Computed values

PBEsol predicts that the band of the Si-O stretch of OH bonded to Si (mixed with the motion of the slab's own bonds; bend of OH bonded to Si; the higher in wavenumber of 2 such; one mode per cell) at the reacting site before the step O-MoCl4* + H2O → O-MoCl3(OH)* + HCl (earlier: MoCl5 binds at O-H and loses Cl as HCl) on α-cristobalite SiO2(101) with a single-silanol density of 4.9 nm⁻² (simulation cell of 1.6 nm²) has an average length of the bonds undergoing the stretching vibration of 1.632 Å.
rev-vdW-DF2 gives the band of the Si-H stretch of SiH bonded to three Si (one mode per cell) at the reacting site after the step AsH3(g) → AsH2* + H* (at the two atoms of one dimer (bare Si and bare Si)) on clean Si(001)-(2×1) surface (simulation cell of 2.4 nm²) (remark: the product may have lower forms) an average length of the bonds undergoing the stretching vibration of 1.504 Å.
PBEsol gives the band of the C-H stretch of CH3 bonded to O (mixed with the antisymmetric C-H stretch of CH3 bonded to O; one mode per cell) at the reacting site after the step N-H* + Hf(OMe)4 → N-Hf(OMe)3* + MeOH on β-Si3N4(0001) with NH2 and NH coverages of 6.0 and 6.0 nm⁻² (simulation cell of 1.5 nm²) (remark: the product may have lower forms) an average length of the bonds undergoing the stretching vibration of 1.111 Å.